## nitrided SiO2 on 4H-SiC(11-20), Si atom (bonded to 1 H at 1.78 Å and 4 C at 1.89 to 1.95 Å; bonded to the added H; 6.8 Å into the 4H-SiC from the interface) at interstitial H (charge -1; 6.8 Å into the 4H-SiC from the interface) in a stack
HSE06 ΔSCF results
remark: atoms' shifts narrowly missed their lab check; one small model of the interface; the frozen core made Si's shifts 12% too large in test molecules
core-level Si 2p binding-energy shift (relative to the mean line inside the 4H-SiC without the defect): -0.54 eV

## SiO₂/Si(001) interface, Si atom (bonded to 3 O at 1.63 to 1.65 Å and 1 B at 2.02 Å; bonded to the added B; 0.3 Å into the Si from the interface) at a Si dangling bond (backed by three Si, a model of the Pb1 centre) with B in place of the Si (charge -1; spin moment 1 μB; 1.0 Å into the Si from the interface) in a stack
PBEsol ΔSCF on HSE06 geometries results
remark: atoms' shifts narrowly missed their lab check; one small model of the interface; the mean of any spin-split line; the frozen core made Si's shifts 12% too large in test molecules
core-level Si 2p binding-energy shift (relative to the mean line inside the Si without the defect): 1.28 eV

## 4H-silicon carbide, complex of a Cl-for-C substitution and a vacancy on the C sublattice, 4H polytype, charge +3, on the C site with 4 Si at 1.89 Å and the C site with 4 Si at 1.88 to 1.90 Å, atom: Si with 2 C at 1.91 Å and 1 Si at 2.33 Å, 1.4 Å from the defect
r2SCAN ΔSCF results
remark: such values missed their lab check; the frozen core may make Si's shifts 10 to 20% too large
core-level Si 2p binding-energy shift (relative to the same site in the perfect crystal): 0.77 eV
core-level Si 2p binding-energy shift (relative to the mean over Si's sites in the perfect crystal): 0.78 eV
initial-state part of the Si 2p shift (relative to the same site in the perfect crystal): 1.38 eV
final-state (screening) part of the Si 2p shift (relative to the same site in the perfect crystal): -0.61 eV

## HfO₂/SiO₂ bilayer on (001) silicon, Si atom (bonded to 3 O at 1.61 to 1.63 Å and 1 Si at 2.38 Å; 1.3 Å from the defect's centre; 2.3 Å into the amorphous SiO2 from the SiO2/HfO2 interface nearest the channel's upper face) at an O vacancy (charge 0; 2.1 Å into the amorphous SiO2 from the SiO2/HfO2 interface nearest the channel's upper face) in a stack
HSE06 ΔSCF results
remark: atoms' shifts narrowly missed their lab check; one small model of the interface; the frozen core made Si's shifts 12% too large in test molecules
core-level Si 2p binding-energy shift (relative to the same atom without the defect): -0.59 eV